Computed values

| crystal | case | functional | remark | result |
|---|---|---|---|---|
| α-cristobalite SiO2(101) with 4.9 single silanols per nm² | reaction O-WF3(OH)2* + H2O → O-WF2(OH)3* + HF (co-reactant's ligand exchange; following O-H* + WF6 → O-WF5* + HF and then O-WF5* + H2O → O-WF4(OH)* + HF and then O-WF4(OH)* + H2O → O-WF3(OH)2* + HF; the grafted W is bonded to one O of the surface), 1.63 nm² cell | r2SCAN+rVV10 | this method missed its lab check on barriers; a higher saddle may lie on the way | activation barrier (from the adsorbed state) 1.04 eV; transition-state energy (relative to the separated reactants) 0.20 eV; reverse barrier (from the adsorbed products) 0.42 eV; overall barrier (largest rise from any state to a later one, desorption included) 1.23 eV |
| amorphous form of AlOF | ligand transfer F* + Al(C2H5)3 → C2H5* + AlF(C2H5)2, which hands C2H5 to a top Al atom (originally bonded to 4 F and 2 O), 1.39 nm² surface cell | rev-vdW-DF2//r2SCAN+rVV10 | r2SCAN+rVV10 missed its lab check on barriers; a higher saddle may lie on the way; a lower path may exist; one site of one small amorphous model; the saddle may be that of another motion; the starting site has a lower form | activation barrier (from the adsorbed state) 1.37 eV; transition-state energy (relative to the separated reactants) 0.29 eV; reverse barrier (from the adsorbed products) 1.43 eV |
| hydroxylated hexagonal La2O3(0001) surface with 10.0 OH/nm² | reaction O-H* + O-Zr(NEtMe)3* → (O)2Zr(NEtMe)2* + HNEtMe (later ligand exchange; following O-H* + Zr(NEtMe)4 → O-Zr(NEtMe)3* + HNEtMe; the grafted Zr is bonded to one O and one OH of the surface), 1.20 nm² surface cell | RPBE//r2SCAN+rVV10 | r2SCAN+rVV10 missed its lab check on barriers | activation barrier 0.47 eV; reverse barrier (from the adsorbed products) 0.85 eV; overall barrier (largest rise from any state to a later one, desorption included) 0.47 eV |
| 2×1-reconstructed Si0.5Ge0.5(100) surface, one F per dimer atom | etch step (*Ge)GeF3 + HF(g) → *GeH + GeF4(g) (HF breaking the last Ge-Ge back bond; once the site has reacted with 2 F2), 1.22 nm² surface cell | rev-vdW-DF2//r2SCAN+rVV10 | r2SCAN+rVV10 missed its lab check on barriers; one random arrangement of the alloy | activation barrier (from the adsorbed state) 1.97 eV; transition-state energy (relative to the separated reactants) 1.58 eV; reverse barrier (from the adsorbed products) 1.49 eV |
| Ge(111), with one H on each top Ge atom | etch step (*Ge)GeF3 + HF(g) + NH3(g) → *GeH + GeF4(g) + NH3(g) (HF breaking the last Ge-Ge back bond, with NH3 as the proton's relay; once the site has reacted with 2 HF), 1.25 nm² cell | r2SCAN+rVV10 | this method missed its lab check on barriers; a higher saddle may lie on the way; a lower path may exist; the saddle covers only a later part of the step | activation barrier (from the adsorbed state) 1.43 eV; transition-state energy (relative to the separated reactants) 0.30 eV |
| otherwise H-passivated Ge(001)-2×1 surface | reaction Br* + H* → HBr(g) (recombinative desorption) at facing atoms of two dimer rows (Ge-Br and Sn-H), 2.56 nm² surface cell | r2SCAN+rVV10 | this method missed its lab check on barriers; a spin crossing wasn't calculated; a state with two lone dangling bonds may have a lower, spin-polarized form; no saddle was found | activation barrier 2.24 eV |
| amorphous HfOF2 | ligand transfer F* + Si(CH3)4 → CH3* + SiF(CH3)3, which hands CH3 to a top Hf atom (originally bonded to 6 F), 1.39 nm² cell | ωB97M-V//r2SCAN+rVV10 | r2SCAN+rVV10 missed its lab check on barriers; a higher saddle may lie on the way; one site of one small amorphous model; the barrier may be largely the molecule's release from another site | activation barrier (from the adsorbed state) 2.03 eV; transition-state energy (relative to the separated reactants) 1.17 eV; reverse barrier (from the adsorbed products) 1.26 eV; overall barrier (largest rise from any state to a later one, desorption included) 2.03 eV |
| Si(100)-(2×1) passivated with one F per dimer atom (two per dimer) | etch step F(g) → F (on the site's own Si), with the surface's Ge-Si (the named bond) parted (the first reaction of F• near the Si-Ge back bond of (*Ge)2(*SiF)SiF; Ge in place of two of the site's Si neighbours), 1.18 nm² surface cell | rev-vdW-DF2//r2SCAN+rVV10 | r2SCAN+rVV10 missed its lab check on barriers; a barrierless path may exist; a lower path may exist; another bond may react more easily; semilocal DFT tends to lower or remove radicals' barriers; the etchant has already bound at the start; the path was followed in a higher electronic state; the saddle may be that of another motion | activation barrier (from the start of the path) 0.09 eV; transition-state energy (relative to the separated reactants) -2.83 eV |